DFT results

r2SCAN with HSE06 band edges run on AsAuO₄ (C2/c), S_O, frac. coords [0.02, 0.23, 0.07], Wyckoff symbol 8f finished: PL FWHM (300 K, electron capture, initial charge +1) = 0.38 eV
r2SCAN with HSE06 band edges run on Al₂GeO₆Sr (C2/c), Al_Ge (remark: further charges may be stable) finished: PL FWHM (300 K, electron capture, initial charge 0) = 0.79 eV
r2SCAN with HSE06 band edges run on ordered Mg₀.₁₂₅Zn₀.₈₇₅Se (F4̄3m), Ta_Mg (remark: further charges may be stable) finished: PL FWHM (300 K, electron capture, initial charge +2) = 0.28 eV
r2SCAN with HSE06 band edges run on Ba₂GaNbO₆ (Fm3̄m), Ga_Nb (remark: further charges may be stable) finished: PL FWHM (300 K, electron capture, initial charge -1) = 0.56 eV